Calculated properties

beta-brass (CuZn) (Pm3̄m, no. 221) by vdW-DF2 => elastic constant C33 80.4 GPa, elastic constant C44 50.6 GPa, elastic constant C66 50.6 GPa [experiment: C44 = 82.4 GPa (single crystal)]
dhcp La (P63/mmc) by revTPSS => elastic constant C33 56.6 GPa, elastic constant C44 14.9 GPa, elastic constant C66 16.1 GPa